- C9H5CrNO4 in P21/c: r2SCAN+rVV10 atomic volume 11 Å^3/atom
- V$_{4}$Fe$_{3}$Ru in P4/mmm: r2SCAN atomic volume 13 Å^3/atom
- ZrNiRhPd in Pmmm: r2SCAN atomic volume 15 Å^3/atom
- RbYSi$_{2}$O$_{6}$ in C2/c: r2SCAN atomic volume 14 Å^3/atom